At the DFT-LDA level, rhombohedral ZrHfAl4C5 (No. 160) shows a lattice constant a of 3.302 Å, a lattice constant c of 40.50 Å, a density of 5.700 g/cm³, a mean distance to the nearest neighbour of 2.068 Å, a shortest distance from Al to its first shell of neighbours of 1.930 Å and a longest distance from Al to its first shell of neighbours of 2.161 Å. At the MACE-MPA-0 (machine-learned potential) level, orthorhombic AlGa5As6 (No. 21) shows a volume of 24 Å³ per atom. At the DFT (PBE) level, tetragonal RuTiSr2O6 (No. 123) ((001) in-plane biaxial strain of -3%) shows a density of states within about 0.2 eV of the Fermi level of 0.454 states/eV per atom, an energy relative to the unstrained cell of 25.98 meV/atom and a mean in-plane stress, positive in tension of -11.38 GPa. At the r2SCAN meta-GGA level, Ti6CN5 (C2/m) (+2% biaxial strain in the (100) plane) shows a volume of 10 Å³ per atom. According to GFN1-xTB (tight binding), orthorhombic ScB3N4 (No. 44) (pressure: 3 GPa) has a calculated smallest direct gap of 0.410 eV. At the WC level, cubic KSbO3 (No. 221) (pressure: 2 GPa) shows a calculated band gap of 0.0 eV. At the GFN1-xTB (tight binding) level, Al4P3As (Cm) (+2.4% biaxial strain in the (001) plane) shows a volume of 22 Å³ per atom. Experiment gives Ta (Im-3m) at ambient pressure a density of 16.6 g/cm³ (bulk). Experiment gives Ta (cubic, Im-3m) at ambient pressure a = 3.3 Å. At the DFT (PBE) level, cubic Ta (No. 229) (pressure: 2 GPa) shows a lattice constant a of 3.310 Å, a density of 16.57 g/cm³ and a mean distance to the nearest neighbour of 2.867 Å. According to r2SCAN meta-GGA, monoclinic Sn2Ge3 (No. 8) ((001) in-plane biaxial strain of +2.25%) has a longest distance from Ge to its first shell of neighbours of 2.732 Å and a strain normal to the (001) plane of -1.441 %. According to DFT (PBEsol), tetragonal Hf2Rb2O5 (No. 123) (remark: doubtful: it includes the strain energy of another functional's geometry) has a formation energy of -2.7 eV per atom. According to DFT (PBEsol), VNbC2 (P-6m2) has a density of states within about 0.2 eV of the Fermi level of 0.488 states/eV per atom and a mean Fermi velocity of 4.354 10⁵ m/s. According to DFT-LDA, Ag2In2IClBr2 (P4mm) has an electron effective mass of 0.45 electron masses. At the DFT (PBE) level, rhombohedral AlScN2 (No. 166) ((11-20) in-plane biaxial strain of +1%) shows a lowest optical phonon at the zone centre (negative if imaginary) of 189.7 cm⁻¹. According to PET-OMAD-S (machine-learned potential), tetragonal MoTaN (No. 119) (remark: without LO-TO splitting) has a highest zone-center phonon of 635 cm⁻¹. At the HSE06 hybrid DFT level, ZnCdAl4O8 (F-43m) shows a calculated smallest direct gap of 5.040 eV. According to DFT (PBEsol), trigonal Cd3SeTe2 (No. 164) (pressure: 3 GPa) has a volume of 24 Å³ per atom.